{"formula": "Nb₂O₅", "sg": "I-4", "xc": "DFT-HSE06", "theoretical bandgap [eV]": 3.69, "experiment": "Nb2O5 (amorphous): band gap = 3.4 eV"}
{"formula": "CsTaWN4", "sg": "P63", "xc": "DFT-r2SCAN", "theoretical bandgap [eV]": 1.99}
{"formula": "CaGa₂Br₅Cl", "sg": "Pnma", "xc": "DFT-HSE06", "theoretical bandgap [eV]": 4.55}
{"formula": "Na₂HgSiS₄", "sg": "I-4", "xc": "r²SCAN+rVV10", "theoretical bandgap [eV]": 2.61}
{"formula": "Sc₂Mo₃Si₃", "sg": "I4/m", "xc": "r²SCAN+rVV10", "theoretical bandgap [eV]": 0.00}
{"formula": "Si(OH)F₃", "sg": "C222₁", "xc": "DFT-r2SCAN", "theoretical bandgap [eV]": 7.52}
{"formula": "TlF", "sg": "P4₂/m", "xc": "DFT-HSE06", "theoretical bandgap [eV]": 2.97}
{"formula": "YTiO₃Br", "sg": "C2/m", "xc": "DFT-HSE06", "theoretical bandgap [eV]": 4.35}
{"formula": "Rb₂SbF₅", "sg": "Cmcm", "xc": "DFT-HSE06", "theoretical bandgap [eV]": 6.12}
{"formula": "KSeCN", "sg": "R3m", "xc": "DFT-HSE06", "theoretical bandgap [eV]": 4.56}
{"formula": "CsMgTaO4", "sg": "Pna21", "xc": "DFT-r2SCAN", "theoretical bandgap [eV]": 4.88}
{"formula": "tetragonal CsAgCl₂", "xc": "DFT-HSE06", "theoretical bandgap [eV]": 3.69, "experiment": "CsAgCl2 (Cmcm): optical gap = 4.38 eV (powder, indirect, microcrystals grown with NaCl additive (Na/Ag = 0.5), Tauc plot)"}